First-principles data

Task: estimate the DFT-LDA result for ZnRh2Mo(110) (P4/mmm) (t_film = 3.9 Å).
Answer: E_vac − EF 4.98 eV

Q: What does r2SCAN meta-GGA give for ordered Cd0.6Hg0.4Te(100) (Imm2) (t_film = 4.6 Å)?
A: The E_surf is 0.19 J/m².

Q: What does r2SCAN meta-GGA give for Pd7SnTe8 (P3m1) (two solute atoms near each other)?
A: The N(E) within ~0.4 eV of EF is 0.518 states/eV per atom.

Task: estimate the v2-sregTM result for the neutral Co vacancy in NiPdPtCo (I-4m2) (32-site supercell).
Answer: N(E) within ~0.4 eV of EF 1.074 states/eV per atom, spin polarisation in the vicinity of the Fermi level -52.97 %, net spin magnetization integrated over the cell 24.77 μB and highest spin magnetic moment among all atomic sites 1.990 μB

Q: What does HSE06 hybrid DFT give for a Pb substitutional on Si in pyrochlore-type In2Si2O7 (1 of 8 replaced)?
A: The calculated largest spacing between adjacent energy levels near the Fermi level is 3.278 eV and the calculated HOMO-LUMO gap is 3.278 eV.

Task: estimate the HSE06+D3(BJ) result for a vanadium substitutional on Te in Bi2TeO5 (Aem2) (1 of 4 replaced).
Answer: calculated HOMO-LUMO gap 2.465 eV, net spin magnetization integrated over the cell 1 μB and highest spin magnetic moment among all atomic sites 0.735 μB

Q: What does PBEsol+DMFT give for Ga2RuMg(010) (P21/c) (t_film = 3.7 Å)?
A: The calculated band gap is 0.00 eV.

Q: What does HSE06+D3(BJ) give for Pt4HfS2Se8 (Cm) (remark: doubtful: it includes the strain energy of another functional's geometry)?
A: The E_f is -0.64 eV atom⁻¹.

Q: What does DFT-LDA give for Al2GaCuRh2Hf3(010) (Amm2) (t_film = 18.5 Å)?
A: The E_vac − EF is 4.03 eV.

Task: estimate the SevenNet-0 (machine-learned potential) result for the (110) surface of HfRu2Ge (Fm-3m) (6.6 Å film).
Answer: E_surf 1.54 J/m²

Q: What does DFT (PBEsol) give for PdHf2Si2(100) (C2/m) (t_film = 4.5 Å)?
A: The E_vac − EF is 4.21 eV.

Task: estimate the PET-OMat-S (machine-learned potential) result for RhNi5Cr2 (I4/mmm).
Answer: isotropic shear modulus μ (Hill approximation) 103.0 GPa, Young's modulus (Voigt–Reuss–Hill average) 262.8 GPa, highest phonon frequency at q = 0 for the cell used in the calculation 292.0 cm^-1, Voigt-Reuss-Hill Poisson ratio ν_VRH 0.275, longitudinal wave speed cL in a polycrystal 6.085 km s⁻¹ and transverse wave speed cT in a polycrystalline solid 3.388 km s⁻¹

Task: estimate the HSE06 hybrid DFT result for the (10-10) surface of ScAu5 (P-62m) (13.0 Å film) (remark: doubtful: it includes the strain energy of another functional's geometry).
Answer: E_surf 1.03 J/m²

Q: What does r2SCAN meta-GGA give for Pd2Pt2Ca2P3(100) (I-4m2) (t_film = 4.1 Å) (remark: doubtful: it includes the strain energy of another functional's geometry)?
A: The E_surf is 1.30 J/m².

Task: estimate the PET-OMat-S (machine-learned potential) result for ZnN6 (C2).
Answer: isotropic shear modulus μ (Hill approximation) 6.17 GPa, Young's modulus (Voigt–Reuss–Hill average) 16.24 GPa and Voigt-Reuss-Hill Poisson ratio ν_VRH 0.316

Task: estimate the PET-OMAD-S (machine-learned potential) result for InZnRbAs2(100) (C2/m) (t_film = 13.5 Å).
Answer: E_surf 0.40 J/m²

Task: estimate the SCAN+rVV10 result for Bi2HgSn2(100) (P-1) (t_film = 8.8 Å) (remark: doubtful).
Answer: N(E) within ~0.2 eV of EF 0.446 states/eV per atom

Q: What does r2SCAN meta-GGA give for a Hf substitutional on Zr (next to 6 C) in In2Zr8C3N3 (P-3m1) (1 of 24 replaced)?
A: The ΔE_sub is -0.11 eV.

Q: What does HSE06 hybrid DFT give for La3NiAlS7 (P63) (remark: not the ground state)?
A: The calculated largest spacing between adjacent energy levels near the Fermi level is 2.679 eV, the calculated HOMO-LUMO gap is 2.679 eV and the highest spin magnetic moment among all atomic sites is 1.558 μB.

Task: estimate the r²SCAN+SOC result for the (100) surface of V7Ru (I4/mmm) (6.3 Å film).
Answer: E_vac − EF 4.83 eV

Task: estimate the TASK result for WBa2O3F4 (Cc).
Answer: calculated band gap 4.59 eV

Q: What does r2SCAN meta-GGA give for the neutral Al vacancy in Al3NiPtCoZr3 (P3) (27-site supercell) (remark: doubtful: the average over energy may be far from the value at the Fermi level itself, and can even change the other way)?
A: The N(E) within ~0.4 eV of EF is 0.519 states/eV per atom.

Q: What does optB88-vdW give for the neutral Ta vacancy (site 2 of 3) in ordered Ta1.5Nb0.5WRu (Pmm2) (32-site supercell)?
A: The N(E) within ~0.4 eV of EF is 0.612 states/eV per atom.

Task: estimate the r2SCAN meta-GGA result for Sn3Co2(0001) (P63/mmc) (t_film = 6.3 Å).
Answer: mean nearest-neighbour (NN) spacing 2.498 angstrom, slab thickness between the outermost nuclei 4.318 angstrom and shortest interatomic distance d_min 2.371 angstrom

Q: What does r2SCAN meta-GGA give for an Ag substitutional on Hg in HgBeS2 (P-4m2) (1 of 8 replaced)?
A: The cell parameter a is 3.674 angstrom, the cell parameter along the c axis is 5.711 angstrom, the average bond length at the dopant site (4 nearest neighbors) is 2.512 angstrom and the ΔV/V (per-atom volumes) is -1.116 %.

Q: What does r2SCAN meta-GGA give for In2ScLu5O (I4mm)?
A: The E_f is -0.95 eV atom⁻¹.

Q: What does r2SCAN meta-GGA give for InTi3N(010) (C2/m) (t_film = 4.1 Å)?
A: The mean nearest-neighbour (NN) spacing is 2.209 angstrom, the slab thickness between the outermost nuclei is 2.496 angstrom and the shortest interatomic distance d_min is 2.031 angstrom.

Task: estimate the r²SCAN+rVV10 result for AgAuMn(110) (I4mm) (t_film = 9.4 Å).
Answer: magnetization M 1.49 μB per atom

Q: What does HSE06 hybrid DFT give for a Zr substitutional on Sc in Zn4ScLa3 (P4/mmm) (1 of 4 replaced)?
A: The ΔE_sub is 0.32 eV.

Task: estimate the MACE-MPA-0 (machine-learned potential) result for Ni2TiSc (P4/mmm).
Answer: isotropic shear modulus μ (Hill approximation) 36.66 GPa, Young's modulus (Voigt–Reuss–Hill average) 99.50 GPa, C11 175.9 GPa, C12 102.4 GPa, C13 89.80 GPa and C33 139.4 GPa

Q: What does r²SCAN-L give for a S substitutional on P (site 4 of 4) in Al3In3P4As2 (P3m1) (1 of 12 replaced) (remark: doubtful: it includes the strain energy of another functional's geometry)?
A: The ΔE_sub is 0.37 eV.

Task: estimate the r2SCAN meta-GGA result for a Ni substitutional on Co (site 3 of 3) in Al4PtCo3 (P4/mmm) (1 of 12 replaced).
Answer: N(E) within ~0.4 eV of EF 0.476 states/eV per atom